First-principles data

* La3AgAl3Ge2 [P-62m]: DFT (r2SCAN) La 5d projected DOS at the Fermi level (states/eV per La atom) 0.63, La 4f projected DOS at the Fermi level (states/eV per La atom) 0.076, Ag 4d projected DOS at the Fermi level (states/eV per Ag atom) 0.13, Al 3p projected DOS at the Fermi level (states/eV per Al atom) 0.29, Ge 4s projected DOS at the Fermi level (states/eV per Ge atom) 0.022, Ge 4p projected DOS at the Fermi level (states/eV per Ge atom) 0.29
* Ca<sub>3</sub>InAl [Cmcm, #63]: DFT (r2SCAN) Ca 3d projected DOS at the Fermi level (states/eV per Ca atom) 0.35, In 5s projected DOS at the Fermi level (states/eV per In atom) 0.035, In 5p projected DOS at the Fermi level (states/eV per In atom) 0.37, Al 3p projected DOS at the Fermi level (states/eV per Al atom) 0.50
* ZrCr<sub>2</sub> [Cmcm, #63]: DFT (r2SCAN) Zr 4d projected DOS at the Fermi level (states/eV per Zr atom) 0.67, Cr 3d projected DOS at the Fermi level (states/eV per Cr atom) 0.59
* Y2NbRh5Zn2 [P4/mbm]: DFT (r2SCAN) Y 4d projected DOS at the Fermi level (states/eV per Y atom) 0.31, Nb 4d projected DOS at the Fermi level (states/eV per Nb atom) 0.43, Rh 4d projected DOS at the Fermi level (states/eV per Rh atom) 0.31, Zn 3d projected DOS at the Fermi level (states/eV per Zn atom) 0.010
* Ca<sub>3</sub>MoN<sub>3</sub> [P6<sub>3</sub>/m, #176]: DFT (r2SCAN) Ca 3d projected DOS at the Fermi level (states/eV per Ca atom) 0.28, Mo 4d projected DOS at the Fermi level (states/eV per Mo atom) 0.66, N 2p projected DOS at the Fermi level (states/eV per N atom) 0.11
* Ti<sub>5</sub>NbCo<sub>4</sub> [P4/mmm, #123]: DFT (r2SCAN) Ti 3d projected DOS at the Fermi level (states/eV per Ti atom) 0.82, Nb 4d projected DOS at the Fermi level (states/eV per Nb atom) 0.62, Co 3d projected DOS at the Fermi level (states/eV per Co atom) 0.21
* Sr2Ag3ZnIn4 [P-4m2]: DFT (r2SCAN) Sr 4d projected DOS at the Fermi level (states/eV per Sr atom) 0.55, Ag 4d projected DOS at the Fermi level (states/eV per Ag atom) 0.058, Zn 3d projected DOS at the Fermi level (states/eV per Zn atom) 0.011, In 5s projected DOS at the Fermi level (states/eV per In atom) 0.053, In 5p projected DOS at the Fermi level (states/eV per In atom) 0.63
* La<sub>6</sub>Pt<sub>5</sub> [C2/m, #12]: DFT (r2SCAN) La 5d projected DOS at the Fermi level (states/eV per La atom) 0.85, La 4f projected DOS at the Fermi level (states/eV per La atom) 0.11, Pt 5d projected DOS at the Fermi level (states/eV per Pt atom) 0.062
* PrAgPb [P6<sub>3</sub>mc, #186]: DFT (r2SCAN) Pr 5d projected DOS at the Fermi level (states/eV per Pr atom) 0.28, Ag 4d projected DOS at the Fermi level (states/eV per Ag atom) 0.020, Pb 6s projected DOS at the Fermi level (states/eV per Pb atom) 0.002, Pb 6p projected DOS at the Fermi level (states/eV per Pb atom) 0.074
* ThAsS [P4/nmm, #129]: DFT (r2SCAN) Th 6d projected DOS at the Fermi level (states/eV per Th atom) 0.33, Th 5f projected DOS at the Fermi level (states/eV per Th atom) 0.35, As 4s projected DOS at the Fermi level (states/eV per As atom) 0.023, As 4p projected DOS at the Fermi level (states/eV per As atom) 0.23, S 3p projected DOS at the Fermi level (states/eV per S atom) 0.030
* La<sub>2</sub>Ru<sub>4</sub>IrB<sub>4</sub> [Fmmm, #69]: DFT (r2SCAN) La 5d projected DOS at the Fermi level (states/eV per La atom) 0.47, La 4f projected DOS at the Fermi level (states/eV per La atom) 0.094, Ru 4d projected DOS at the Fermi level (states/eV per Ru atom) 0.82, Ir 5d projected DOS at the Fermi level (states/eV per Ir atom) 0.39, B 2p projected DOS at the Fermi level (states/eV per B atom) 0.29
* Ti<sub>2</sub>Ir<sub>3</sub>Pt<sub>3</sub> [Pmmm, #47]: DFT (r2SCAN) Ti 3d projected DOS at the Fermi level (states/eV per Ti atom) 0.20, Ir 5d projected DOS at the Fermi level (states/eV per Ir atom) 0.56, Pt 5d projected DOS at the Fermi level (states/eV per Pt atom) 0.37
* In<sub>2</sub>AsSe [P4/mmm, #123]: DFT (r2SCAN) In 5s projected DOS at the Fermi level (states/eV per In atom) 0.17, In 5p projected DOS at the Fermi level (states/eV per In atom) 0.096, As 4s projected DOS at the Fermi level (states/eV per As atom) 0.018, As 4p projected DOS at the Fermi level (states/eV per As atom) 0.14, Se 4p projected DOS at the Fermi level (states/eV per Se atom) 0.14
* La2CoIr3As4 [P-4m2]: DFT (r2SCAN) La 5d projected DOS at the Fermi level (states/eV per La atom) 0.51, La 4f projected DOS at the Fermi level (states/eV per La atom) 0.090, Co 3d projected DOS at the Fermi level (states/eV per Co atom) 0.61, Ir 5d projected DOS at the Fermi level (states/eV per Ir atom) 0.39, As 4s projected DOS at the Fermi level (states/eV per As atom) 0.041, As 4p projected DOS at the Fermi level (states/eV per As atom) 0.23
* Sr<sub>3</sub>Ni<sub>2</sub>Ga<sub>9</sub> [Immm, #71]: DFT (r2SCAN) Sr 4d projected DOS at the Fermi level (states/eV per Sr atom) 0.45, Ni 3d projected DOS at the Fermi level (states/eV per Ni atom) 0.49, Ga 4s projected DOS at the Fermi level (states/eV per Ga atom) 0.057, Ga 4p projected DOS at the Fermi level (states/eV per Ga atom) 0.31
* ZrAu2Zn [Fm-3m]: DFT (r2SCAN) Zr 4d projected DOS at the Fermi level (states/eV per Zr atom) 0.90, Au 5d projected DOS at the Fermi level (states/eV per Au atom) 0.093, Zn 3d projected DOS at the Fermi level (states/eV per Zn atom) 0.005
* Sc2Hf3TaN6 [C2/m]: DFT (r2SCAN) Sc 3d projected DOS at the Fermi level (states/eV per Sc atom) 0.28, Hf 5d projected DOS at the Fermi level (states/eV per Hf atom) 0.29, Ta 5d projected DOS at the Fermi level (states/eV per Ta atom) 0.94, N 2p projected DOS at the Fermi level (states/eV per N atom) 0.090
* RbPdPu<sub>2</sub>S<sub>4</sub> [Cmcm, #63]: DFT (r2SCAN) Pd 4d projected DOS at the Fermi level (states/eV per Pd atom) 0.54, Pu 6d projected DOS at the Fermi level (states/eV per Pu atom) 0.074, Pu 5f projected DOS at the Fermi level (states/eV per Pu atom) 1.62, S 3p projected DOS at the Fermi level (states/eV per S atom) 0.14
* Pr<sub>5</sub>Sn<sub>3</sub> [I4/mcm, #140]: DFT (r2SCAN) Pr 5d projected DOS at the Fermi level (states/eV per Pr atom) 1.06, Sn 5s projected DOS at the Fermi level (states/eV per Sn atom) 0.015, Sn 5p projected DOS at the Fermi level (states/eV per Sn atom) 0.15
* LaY<sub>3</sub>Mg<sub>4</sub> [P4/mmm, #123]: DFT (r2SCAN) La 5d projected DOS at the Fermi level (states/eV per La atom) 1.36, La 4f projected DOS at the Fermi level (states/eV per La atom) 0.13, Y 4d projected DOS at the Fermi level (states/eV per Y atom) 1.27
* Li4CaIn8 [I4/mmm]: DFT (r2SCAN) Ca 3d projected DOS at the Fermi level (states/eV per Ca atom) 0.37, In 5s projected DOS at the Fermi level (states/eV per In atom) 0.10, In 5p projected DOS at the Fermi level (states/eV per In atom) 0.35
* Ga<sub>5</sub>P<sub>3</sub>Te<sub>3</sub> [Pmm2, #25]: r2SCAN+rVV10 Ga 4s projected DOS at the Fermi level (states/eV per Ga atom) 0.007, Ga 4p projected DOS at the Fermi level (states/eV per Ga atom) 0.002, P 3p projected DOS at the Fermi level (states/eV per P atom) 0.005, Te 5s projected DOS at the Fermi level (states/eV per Te atom) 0.00, Te 5p projected DOS at the Fermi level (states/eV per Te atom) 0.065
* Mn<sub>2</sub>RhAuN [P4/mmm, #123]: DFT (r2SCAN) Mn 3d projected DOS at the Fermi level (states/eV per Mn atom) 0.29, Rh 4d projected DOS at the Fermi level (states/eV per Rh atom) 0.73, Au 5d projected DOS at the Fermi level (states/eV per Au atom) 0.10, N 2p projected DOS at the Fermi level (states/eV per N atom) 0.20
* Ag<sub>2</sub>FeTeO<sub>6</sub> [P2<sub>1</sub>/c, #14]: r2SCAN+U Ag 4d projected DOS at the Fermi level (states/eV per Ag atom) 0.34, Fe 3d projected DOS at the Fermi level (states/eV per Fe atom) 0.020, Te 5s projected DOS at the Fermi level (states/eV per Te atom) 0.002, Te 5p projected DOS at the Fermi level (states/eV per Te atom) 0.006, O 2p projected DOS at the Fermi level (states/eV per O atom) 0.12
* CuIn3 [P21/m]: DFT (r2SCAN) Cu 3d projected DOS at the Fermi level (states/eV per Cu atom) 0.092, In 5s projected DOS at the Fermi level (states/eV per In atom) 0.15, In 5p projected DOS at the Fermi level (states/eV per In atom) 0.30
* Y<sub>4</sub>W<sub>2</sub>Al<sub>3</sub>C<sub>3</sub> [C2/c, #15]: DFT (r2SCAN) Y 4d projected DOS at the Fermi level (states/eV per Y atom) 0.51, W 5d projected DOS at the Fermi level (states/eV per W atom) 0.83, Al 3p projected DOS at the Fermi level (states/eV per Al atom) 0.27, C 2p projected DOS at the Fermi level (states/eV per C atom) 0.18
* Ba<sub>2</sub>NiOsO<sub>6</sub> [P-3m1, #164]: r2SCAN+U Ba 5d projected DOS at the Fermi level (states/eV per Ba atom) 0.094, Ni 3d projected DOS at the Fermi level (states/eV per Ni atom) 0.10, Os 5d projected DOS at the Fermi level (states/eV per Os atom) 2.36, O 2p projected DOS at the Fermi level (states/eV per O atom) 0.42
* Sc<sub>2</sub>Zn<sub>3</sub>Al<sub>3</sub> [Amm2, #38]: DFT (r2SCAN) Sc 3d projected DOS at the Fermi level (states/eV per Sc atom) 0.71, Zn 3d projected DOS at the Fermi level (states/eV per Zn atom) 0.014, Al 3p projected DOS at the Fermi level (states/eV per Al atom) 0.28
* Ca<sub>3</sub>Ru<sub>2</sub>Zn<sub>9</sub> [Immm, #71]: DFT (r2SCAN) Ca 3d projected DOS at the Fermi level (states/eV per Ca atom) 0.41, Ru 4d projected DOS at the Fermi level (states/eV per Ru atom) 0.77, Zn 3d projected DOS at the Fermi level (states/eV per Zn atom) 0.009
* Y<sub>4</sub>Mn<sub>7</sub>Ge<sub>6</sub> [Im-3m, #229]: DFT (r2SCAN) Y 4d projected DOS at the Fermi level (states/eV per Y atom) 0.50, Mn 3d projected DOS at the Fermi level (states/eV per Mn atom) 0.69, Ge 4s projected DOS at the Fermi level (states/eV per Ge atom) 0.032, Ge 4p projected DOS at the Fermi level (states/eV per Ge atom) 0.13
* germanium arsenide [R3m, #160]: r2SCAN+rVV10 Ge 4s projected DOS at the Fermi level (states/eV per Ge atom) 0.009, Ge 4p projected DOS at the Fermi level (states/eV per Ge atom) 0.008, As 4s projected DOS at the Fermi level (states/eV per As atom) 0.003, As 4p projected DOS at the Fermi level (states/eV per As atom) 0.023
* Sr2MgIn3Sn4 [P-4m2]: DFT (r2SCAN) Sr 4d projected DOS at the Fermi level (states/eV per Sr atom) 0.16, In 5s projected DOS at the Fermi level (states/eV per In atom) 0.11, In 5p projected DOS at the Fermi level (states/eV per In atom) 0.19, Sn 5s projected DOS at the Fermi level (states/eV per Sn atom) 0.063, Sn 5p projected DOS at the Fermi level (states/eV per Sn atom) 0.23